DFT results

tetragonal Pd1 Ta1 Zn2 (110) (No. 123), 6.1-Å-thick slab by DFT-HSE06 (remark: doubtful: the k-mesh, or the interpolation on it, may be too coarse) → electronic density of states near the Fermi level (within about 0.2 eV) 0.612 states/eV per atom
tetragonal Ge4 Ir1 Rh1 (100) (No. 141), 8.3-Å-thick slab by r²SCAN-L → electronic density of states near the Fermi level (within about 0.2 eV) 0.525 states/eV per atom
hexagonal Au2 Nb1 (No. 191) by r²SCAN+SOC → electronic density of states near the Fermi level (within about 0.2 eV) 0.281 states/eV per atom, average Fermi velocity 6.668 10⁵ m/s
LuVO4, (001) film, about 8 Å thick (on the ordered crystal's own axes), with Se for the outermost O by DFT-HSE06 → electronic density of states near the Fermi level (within about 0.2 eV) 0.100 states/eV per atom, spin polarisation in the vicinity of the Fermi level 39.57 %, largest local spin magnetic moment μ_spin 0.847 μ_B